Simulation summary

We ran HSE06 hybrid DFT on Sb on Y's site in cubic Y2O3 (Ia-3) (charge +1, spin 1/2, on the Y site with 6 O at a mean 2.28 Å, about C3 symmetry, nucleus: Y with 6 O at 2.23 to 2.40 Å, 3.52 Å from the atom with the most spin, mean of 3 alike) (remark: this charge is never the stable one; the isotropic part lacks core polarization) and found that its isotropic ⁸⁹Y hyperfine coupling a is -1.89 MHz and its axial ⁸⁹Y hyperfine coupling b (A∥ = a + 2b) is -0.16 MHz.